DFT results

Compound  Space group  Case  Theory  Remark  Result
Ga2SiGeTe2  Cm, No. 8  -  rVV10  -  highest zone-centre vibration of the computed cell 373.3 cm⁻¹; energy of mixing from GaGeTe and GaSiTe in the R-3m structure 5.128 meV/atom
2H-CuGaO2  P63/mmc  -  r²SCAN  -  highest zone-centre vibration of the computed cell 769.7 cm⁻¹
InSnRbBr5Cl  P1, No. 1  -  HSE06  doubtful: the cells may differ in a second way, such as a distortion that only some of them made, so their differences needn't come from the stated change  highest zone-centre vibration of the computed cell 241.3 cm⁻¹
Sb2S2Te  C2/m, No. 12  -  r²SCAN+D3(BJ)  -  highest zone-centre vibration of the computed cell 262.4 cm⁻¹
Mg3ZnSi2O8  Cm  -  SevenNet-0+D3(BJ) (machine-learned potential)  -  highest zone-centre vibration of the computed cell 873.9 cm⁻¹
Sc3TlIn2Te6  C2/m  -  r²SCAN  -  highest zone-centre vibration of the computed cell 235.0 cm⁻¹; energy of mixing from ScInTe2 and ScTlTe2 in the R-3m structure 0.758 meV/atom
In3Na2BrCl4  C2/m, No. 12  -  PET-MAD-S 1.6 (machine-learned potential)  -  highest zone-centre vibration of the computed cell 188.4 cm⁻¹; energy of mixing from Na2In3Br5 and Na2In3Cl5 in the C2/m structure -0.748 meV/atom
Ag2Cs2SiC3  Pmm2, No. 25  -  PBEsol  -  highest zone-centre vibration of the computed cell 1972 cm⁻¹
W2NbTaB2  Pm, No. 6  -  PET-OMat-S (machine-learned potential)  -  highest zone-centre vibration of the computed cell 713.7 cm⁻¹
TlAuI2Br2  C2/c, No. 15  -  vdW-DF-C09  -  highest zone-centre vibration of the computed cell 210.4 cm⁻¹
PbSnCa6NF  F-43m, No. 216  -  HSE06  -  highest zone-centre vibration of the computed cell 425.7 cm⁻¹; energy of mixing from Ca6Pb2NF and Ca6Sn2NF in the Fm-3m structure 0.273 meV/atom
Pd2Rb3KO4  Cm, No. 8  -  r²SCAN  -  highest zone-centre vibration of the computed cell 519.3 cm⁻¹; energy of mixing from Rb2PdO2 and K2PdO2 in the Immm structure 4.666 meV/atom
MnLa2O4  I4/mmm, No. 139  16 GPa  PBEsol  -  highest zone-centre vibration of the computed cell 681.5 cm⁻¹; largest spin moment on one atom 2.337 μB; density of states within about 0.4 eV of the Fermi level 0.233 states/eV per atom
ordered VI0.75Br1.25  Cm, No. 8  -  r²SCAN+D3(BJ)  not the ground state  highest zone-centre vibration of the computed cell 241.6 cm⁻¹; largest spin moment on one atom 2.731 μB; energy of mixing from VI2 and VBr2 in the P-3m1 structure 12.17 meV/atom
MgNaCsO2  C2/c, No. 15  -  r²SCAN  -  highest zone-centre vibration of the computed cell 545.2 cm⁻¹
InGa3S2Se4  P1  -  HSE06  -  highest zone-centre vibration of the computed cell 390.6 cm⁻¹; energy of mixing from Ga2SSe2 and In2SSe2 in the Imm2 structure 3.656 meV/atom